DFT results

We ran r2SCAN+rVV10 on BiPaS4 in C2/m and found that its elastic constant (C11) is 32.2 GPa, its elastic constant (C12) is 13.9 GPa, its elastic constant (C13) is 29.2 GPa, its elastic constant (C22) is 109 GPa, its elastic constant (C23) is 29.8 GPa and its elastic constant (C33) is 63.3 GPa.
When triclinic CuTi₅S₁₀ in P1̄, #2 is calculated with r2SCAN, the elastic constant (C45) is -1.3 GPa, the elastic constant (C46) is -3.3 GPa and the elastic constant (C56) is 19.3 GPa.